RPBE//r2SCAN+rVV10 run on H-covered diamond (110) surface, neutral Si atom on C's site, cell cross-section 1.07 nm² parallel to the surface (remark: r2SCAN+rVV10 missed its lab check) finished: ΔE(5→1) for segregation between atomic layers (negative if favourable) = -1.98 eV, second-layer segregation energy relative to the fifth atomic layer (negative if favorable) = -0.78 eV, E_seg (atomic layer 5 → 3, negative if favorable) = -0.19 eV, energy change on moving the substituent from the fifth atomic layer to the fourth (negative if favourable) = -0.04 eV